Calculated properties

Q: What does r2SCAN meta-GGA give for Sc3In2N5 [#164]?
A: The calculated density is 6.08 g/cm³, the energy relative to competing phases is 80 meV atom⁻¹ and the cohesive energy is 5.35 eV/atom.

Task: estimate the r2SCAN+rVV10 result for RuSF2 [P21].
Answer: calculated density 5.11 g/cm³, energy relative to competing phases 32 meV atom⁻¹ and cohesive energy 4.35 eV/atom

Q: What does r2SCAN meta-GGA give for SrYO(BO3) [Amm2]?
A: The calculated density is 4.38 g/cm³ and the cohesive energy is 6.67 eV/atom.

Q: What does r2SCAN meta-GGA give for Ga3ZrO6 [#14]?
A: The calculated density is 5.95 g/cm³, the energy relative to competing phases is 46 meV atom⁻¹ and the cohesive energy is 5.60 eV/atom.

Q: What does BEEF-vdW give for V3Mn4Ga [Im-3m]?
A: The calculated density is 7.50 g/cm³ and the DOS at the Fermi level is 0.61 per eV per atom.

Task: estimate the r2SCAN meta-GGA result for GdNbSiN4 [#9].
Answer: calculated density 5.42 g/cm³, energy relative to competing phases 66 meV atom⁻¹ and cohesive energy 6.26 eV/atom

Task: estimate the r2SCAN+rVV10 result for Ti2Ni3As4 [#12].
Answer: calculated density 6.94 g/cm³, energy relative to competing phases 65 meV atom⁻¹, cohesive energy 4.71 eV/atom and DOS at the Fermi level 0.55 per eV per atom

Q: What does r2SCAN meta-GGA give for WFe4SiB2 [#140]?
A: The calculated density is 8.84 g/cm³, the energy relative to competing phases is 165 meV atom⁻¹, the cohesive energy is 5.60 eV/atom and the DOS at the Fermi level is 0.27 per eV per atom.

Q: What does r2SCAN meta-GGA give for MoMnIr6 [#187]?
A: The calculated density is 19.08 g/cm³, the energy relative to competing phases is 10 meV atom⁻¹, the cohesive energy is 6.75 eV/atom and the DOS at the Fermi level is 0.61 per eV per atom.

In the lab, TeO3 (α) shows a density of 5.07 g/cm³.
Task: estimate the r2SCAN meta-GGA result for TeO3 [C2/c].
Answer: calculated density 5.28 g/cm³, energy relative to competing phases 256 meV atom⁻¹ and cohesive energy 3.37 eV/atom

Task: estimate the r2SCAN+rVV10 result for BiSnGeO5 [P1].
Answer: calculated density 7.96 g/cm³, energy relative to competing phases 66 meV atom⁻¹ and cohesive energy 4.72 eV/atom

Task: estimate the r2SCAN meta-GGA result for LaAu2InO4 [P-1].
Answer: calculated density 8.81 g/cm³, energy relative to competing phases 113 meV atom⁻¹ and cohesive energy 4.79 eV/atom

Q: What does r2SCAN+rVV10 give for Ta2NO7 [#2]?
A: The calculated density is 6.54 g/cm³, the energy relative to competing phases is 65 meV atom⁻¹ and the cohesive energy is 6.34 eV/atom.

Q: What does r2SCAN+U give for ScCrF5 [#11]?
A: The calculated density is 3.06 g/cm³ and the energy relative to competing phases is 25 meV atom⁻¹.

Task: estimate the r2SCAN+U result for Sr2Ti2AsF5 [Fmm2].
Answer: calculated density 4.21 g/cm³ and energy relative to competing phases 40 meV atom⁻¹

Task: estimate the DFT (PBEsol) result for Co4PdS5 [#82].
Answer: calculated density 5.73 g/cm³, energy relative to competing phases 137 meV atom⁻¹ and DOS at the Fermi level 0.85 per eV per atom

In the lab, Pa (I4/mmm) shows a cohesive energy of 570 kJ/mol (atomisation enthalpy). In the lab, Pa (α, I4/mmm) shows a density of 15.37 g/cm³ (298 K).
Task: estimate the r2SCAN meta-GGA result for Pa [Pm-3n].
Answer: calculated density 15.80 g/cm³, cohesive energy 6.32 eV/atom and DOS at the Fermi level 2.073 per eV per atom

Task: estimate the r2SCAN meta-GGA result for Rb2KZrSeIF4 [I4mm].
Answer: calculated density 3.51 g/cm³, energy relative to competing phases 65 meV atom⁻¹ and cohesive energy 4.35 eV/atom

Q: What does r2SCAN meta-GGA give for SrCuO [P4/nmm]?
A: The calculated density is 5.71 g/cm³, the energy relative to competing phases is 182 meV atom⁻¹, the cohesive energy is 4.65 eV/atom and the DOS at the Fermi level is 0.13 per eV per atom.

Q: What does r2SCAN+U give for Cu2Co3O5 [#156]?
A: The calculated density is 6.24 g/cm³ and the energy relative to competing phases is 47 meV atom⁻¹.

Q: What does r2SCAN meta-GGA give for Zn2BeWN4 [I-4]?
A: The calculated density is 7.20 g/cm³, the energy relative to competing phases is 14 meV atom⁻¹ and the cohesive energy is 4.82 eV/atom.

Q: What does r2SCAN meta-GGA give for CrSi3 [#11]?
A: The calculated density is 4.11 g/cm³, the cohesive energy is 4.43 eV/atom and the DOS at the Fermi level is 0.04 per eV per atom.

Q: What does r2SCAN+rVV10 give for MoNi3As3 [#186]?
A: The calculated density is 8.17 g/cm³, the energy relative to competing phases is 128 meV atom⁻¹, the cohesive energy is 4.47 eV/atom and the DOS at the Fermi level is 0.42 per eV per atom.

Task: estimate the r2SCAN meta-GGA result for PaNi [#63].
Answer: calculated density 13.17 g/cm³, cohesive energy 5.84 eV/atom and DOS at the Fermi level 1.069 per eV per atom

Q: What does r2SCAN meta-GGA give for Mg3Mo [#63]?
A: The calculated density is 3.62 g/cm³, the energy relative to competing phases is 374 meV atom⁻¹, the cohesive energy is 2.32 eV/atom and the DOS at the Fermi level is 0.38 per eV per atom.

Q: What does r2SCAN+rVV10 give for Cu3Sn2O5 [#14]?
A: The calculated density is 7.38 g/cm³, the energy relative to competing phases is 102 meV atom⁻¹, the cohesive energy is 4.59 eV/atom and the DOS at the Fermi level is 0.19 per eV per atom.

Q: What does r2SCAN meta-GGA give for La3V4Fe3 [#129]?
A: The calculated density is 6.09 g/cm³, the energy relative to competing phases is 178 meV atom⁻¹, the cohesive energy is 4.34 eV/atom and the DOS at the Fermi level is 0.88 per eV per atom.

Task: estimate the r2SCAN+rVV10 result for Sc2GeSe5 [#1].
Answer: calculated density 4.67 g/cm³, energy relative to competing phases 23 meV atom⁻¹ and cohesive energy 4.58 eV/atom

Task: estimate the r2SCAN meta-GGA result for Ir6Ge [#26].
Answer: calculated density 19.67 g/cm³, energy relative to competing phases 47 meV atom⁻¹, cohesive energy 6.71 eV/atom and DOS at the Fermi level 0.75 per eV per atom

Task: estimate the r2SCAN+rVV10 result for HfSi2N4 [Pnma].
Answer: calculated density 5.89 g/cm³, energy relative to competing phases 60 meV atom⁻¹ and cohesive energy 6.56 eV/atom

Q: What does r2SCAN meta-GGA give for GaGeSi2N5 [#8]?
A: The calculated density is 4.31 g/cm³ and the cohesive energy is 5.15 eV/atom.

Task: estimate the r2SCAN+rVV10 result for PtAlCrSe4 [#12].
Answer: calculated density 6.49 g/cm³, energy relative to competing phases 197 meV atom⁻¹, cohesive energy 4.08 eV/atom and DOS at the Fermi level 0.37 per eV per atom